{"formula": "cadmium mercury sulfide Cd2HgS3", "sg": "P3m1", "xc": "DFT-PBEsol", "calculated energy gap [eV]": 0.32}
{"formula": "Y2GeSiO7", "sg": "Cm", "xc": "DFT-PBE", "static ε_r": 10.4}
{"formula": "KNO3", "sg": "Pmmn", "case": "initial symmetry P21/c", "xc": "HSE06@PBE", "calculated energy gap [eV]": 5.18}
{"formula": "KAuS", "sg": "Cmcm", "case": "-0.8% uniaxial strain along [001]", "xc": "DFT-PBEsol", "maximum distance from K to its first-shell neighbors [Å]": 3.835}